rock-salt CrN (Fm-3m): theory against experiment

Lattice constant a
- lab: 4.15 Å (fcc)
- lab: 4.14 Å (X-ray diffraction)
- lab: 4.149 Å (face centred cubic)
- lab: 4.148 Å (rock salt (B1), powder, varies with formation temperature, X-ray diffraction)
- calculated, HSEsol: 4.106 Å
- calculated, MS2: 4.133 Å
- calculated, SCAN: 4.139 Å
- calculated, HSE06+D3: 4.107 Å
- calculated, PBE0: 4.141 Å
- calculated, PBE+U: 4.203 Å
- calculated, r²SCANh: 4.146 Å
- calculated, HSE06: 4.141 Å
- calculated, LAK: 4.19 Å
- calculated, r²SCAN+D4: 4.129 Å
- calculated, r²SCAN: 4.143 Å
- calculated, LDA: 4.02 Å
- calculated, r²SCAN+rVV10: 4.132 Å
- calculated, B3LYP: 4.183 Å

Young's modulus
- lab: 400 GPa (B1-NaCl)
- calculated, rVV10: 369 GPa
- calculated, PBEsol: 387 GPa
- calculated, r²SCAN+U: 478 GPa
- calculated, r²SCAN: 468 GPa
- calculated, r²SCAN+rVV10: 475 GPa
- calculated, AM05: 447 GPa
- calculated, MS2: 472 GPa
- calculated, RPBE: 370 GPa
- calculated, PBE0: 506 GPa
- calculated, HSE06: 504 GPa
- calculated, optB88-vdW: 388 GPa
- calculated, r²SCANh: 500 GPa
- calculated, PBE: 381 GPa
- calculated, BEEF-vdW: 383 GPa